When negative charge carriers (e⁻) in HfOS (hafnium oxysulfide) (P2<sub>1</sub>3, No. 198) is calculated with r2SCAN + SOC, the Seebeck coefficient at 900 K (doping 1e+18 per cm³) is -765 μV/K, the Seebeck coefficient at 900 K (doping 1e+19 per cm³) is -567 μV/K, the Seebeck coefficient at 900 K (doping 1e+20 per cm³) is -369 μV/K and the Seebeck coefficient at 900 K (doping 1e+21 per cm³) is -178 μV/K. When mobile holes (h⁺) in AgCO<sub>2</sub> (silver oxalate) (P2<sub>1</sub>/c, No. 14) is calculated with r2SCAN + SOC, the Seebeck coefficient at 900 K (doping 1e+18 per cm³) is 851 μV/K, the Seebeck coefficient at 900 K (doping 1e+19 per cm³) is 653 μV/K, the Seebeck coefficient at 900 K (doping 1e+20 per cm³) is 454 μV/K and the Seebeck coefficient at 900 K (doping 1e+21 per cm³) is 254 μV/K. We ran r2SCAN + SOC on electrons in MgInF5 (C2/c) and found that its Seebeck coefficient at 900 K (doping 1e+18 per cm³) is -567 μV/K, its Seebeck coefficient at 900 K (doping 1e+19 per cm³) is -370 μV/K and its Seebeck coefficient at 900 K (doping 1e+20 per cm³) is -183 μV/K. We ran HSE06 + SOC on mobile holes (h⁺) in AsTeSe<sub>2</sub> (P1, No. 1) and found that its Seebeck coefficient at 900 K (doping 1e+18 per cm³) is 653 μV/K, its Seebeck coefficient at 900 K (doping 1e+19 per cm³) is 458 μV/K, its Seebeck coefficient at 900 K (doping 1e+20 per cm³) is 264 μV/K and its Seebeck coefficient at 900 K (doping 1e+21 per cm³) is 95 μV/K. We ran r2SCAN + SOC on negative charge carriers (e⁻) in Cs(NH<sub>3</sub>)NH<sub>2</sub> (Pnma, No. 62) and found that its Seebeck coefficient at 900 K (doping 1e+18 per cm³) is -529 μV/K, its Seebeck coefficient at 900 K (doping 1e+19 per cm³) is -333 μV/K and its Seebeck coefficient at 900 K (doping 1e+20 per cm³) is -152 μV/K. We ran r2SCAN + SOC on holes in Cu2HgGeSe2S2 (C2) (remark: The undoped crystal's own electrons and holes change the coefficient by 10 μV/K or more up to 10¹⁹ per cm³ at 300 K, up to 10²⁰ at 600 K and up to 10²⁰ at 900 K, and the second set's often at heavier doping and lower temperature too. Those values, of which some even have their sign reversed, hang on the gap, and on giving electrons and holes the same relaxation time. r2SCAN usually makes a gap too narrow. HSE06 gives these bands a gap of 0.74 eV) and found that its Seebeck coefficient at 900 K (doping 1e+18 per cm³) is -65 μV/K, its Seebeck coefficient at 900 K (doping 1e+19 per cm³) is -20 μV/K, its Seebeck coefficient at 900 K (doping 1e+20 per cm³) is 241 μV/K and its Seebeck coefficient at 900 K (doping 1e+21 per cm³) is 163 μV/K. We ran HSE06 + SOC on negative charge carriers (e⁻) in CdSe (cadmium selenide) (Fm-3m, No. 225) and found that its Seebeck coefficient at 900 K (doping 1e+18 per cm³) is -31 μV/K, its Seebeck coefficient at 900 K (doping 1e+19 per cm³) is -66 μV/K and its Seebeck coefficient at 900 K (doping 1e+20 per cm³) is -131 μV/K. When negative charge carriers (e⁻) in Cs<sub>3</sub>SiF<sub>7</sub> (P4/mbm, No. 127) is calculated with HSE06 + SOC, the Seebeck coefficient at 900 K (doping 1e+18 per cm³) is -532 μV/K, the Seebeck coefficient at 900 K (doping 1e+19 per cm³) is -335 μV/K and the Seebeck coefficient at 900 K (doping 1e+20 per cm³) is -154 μV/K. When negative charge carriers (e⁻) in α-calcium pyrophosphate is calculated with HSE06 + SOC, the Seebeck coefficient at 900 K (doping 1e+18 per cm³) is -548 μV/K, the Seebeck coefficient at 900 K (doping 1e+19 per cm³) is -352 μV/K and the Seebeck coefficient at 900 K (doping 1e+20 per cm³) is -166 μV/K. We ran HSE06 + SOC on negative charge carriers (e⁻) in ordered AlSb<sub>0.125</sub>As<sub>0.875</sub> (F-43m, No. 216) and found that its Seebeck coefficient at 900 K (doping 1e+18 per cm³) is -502 μV/K, its Seebeck coefficient at 900 K (doping 1e+19 per cm³) is -310 μV/K and its Seebeck coefficient at 900 K (doping 1e+20 per cm³) is -164 μV/K. When mobile holes (h⁺) in KAuF<sub>4</sub> (potassium tetrafluoroaurate) (I4/mcm, No. 140) is calculated with r2SCAN + SOC (remark: The holes are so heavy that they may hop rather than move in bands, which the calculation assumes), the Seebeck coefficient at 900 K (doping 1e+18 per cm³) is 849 μV/K, the Seebeck coefficient at 900 K (doping 1e+19 per cm³) is 651 μV/K, the Seebeck coefficient at 900 K (doping 1e+20 per cm³) is 452 μV/K and the Seebeck coefficient at 900 K (doping 1e+21 per cm³) is 250 μV/K. We ran HSE06 + SOC on mobile holes (h⁺) in Sr<sub>3</sub>P<sub>4</sub> (Fdd2, No. 43) and found that its Seebeck coefficient at 900 K (doping 1e+18 per cm³) is 759 μV/K, its Seebeck coefficient at 900 K (doping 1e+19 per cm³) is 566 μV/K, its Seebeck coefficient at 900 K (doping 1e+20 per cm³) is 367 μV/K and its Seebeck coefficient at 900 K (doping 1e+21 per cm³) is 167 μV/K. We ran HSE06 + SOC on negative charge carriers (e⁻) in Cu<sub>2</sub>WSe<sub>4</sub> (copper tungsten selenide) (P-42m, No. 111) and found that its Seebeck coefficient at 900 K (doping 1e+18 per cm³) is -694 μV/K, its Seebeck coefficient at 900 K (doping 1e+19 per cm³) is -496 μV/K, its Seebeck coefficient at 900 K (doping 1e+20 per cm³) is -300 μV/K and its Seebeck coefficient at 900 K (doping 1e+21 per cm³) is -121 μV/K. We ran r2SCAN + SOC on negative charge carriers (e⁻) in MgP<sub>4</sub> (magnesium tetraphosphide) (P2<sub>1</sub>/c, No. 14) (remark: The undoped crystal's own electrons and holes change the coefficient by 10 μV/K or more up to 10¹⁸ per cm³ at 900 K, and the second set's often at heavier doping and lower temperature too. Those values hang on the gap, and on giving electrons and holes the same relaxation time. r2SCAN usually makes a gap too narrow. HSE06 gives these bands a gap of 1.20 eV) and found that its Seebeck coefficient at 900 K (doping 1e+18 per cm³) is -285 μV/K, its Seebeck coefficient at 900 K (doping 1e+19 per cm³) is -415 μV/K, its Seebeck coefficient at 900 K (doping 1e+20 per cm³) is -232 μV/K and its Seebeck coefficient at 900 K (doping 1e+21 per cm³) is -69 μV/K. When electrons in TlScSe2 (R-3m) is calculated with r2SCAN + SOC (remark: The undoped crystal's own electrons and holes change the coefficient by 10 μV/K or more up to 10¹⁸ per cm³ at 600 K and up to 10¹⁹ at 900 K, and the second set's often at heavier doping and lower temperature too. Those values, of which some even have their sign reversed, hang on the gap, and on giving electrons and holes the same relaxation time. r2SCAN usually makes a gap too narrow. HSE06 gives these bands a gap of 0.88 eV), the Seebeck coefficient at 900 K (doping 1e+18 per cm³) is 139 μV/K, the Seebeck coefficient at 900 K (doping 1e+19 per cm³) is -490 μV/K, the Seebeck coefficient at 900 K (doping 1e+20 per cm³) is -409 μV/K and the Seebeck coefficient at 900 K (doping 1e+21 per cm³) is -218 μV/K. When negative charge carriers (e⁻) in In<sub>2</sub>ZrBr<sub>6</sub> (P4/mnc, No. 128) is calculated with r2SCAN + SOC, the Seebeck coefficient at 900 K (doping 1e+18 per cm³) is -747 μV/K, the Seebeck coefficient at 900 K (doping 1e+19 per cm³) is -548 μV/K, the Seebeck coefficient at 900 K (doping 1e+20 per cm³) is -351 μV/K and the Seebeck coefficient at 900 K (doping 1e+21 per cm³) is -161 μV/K.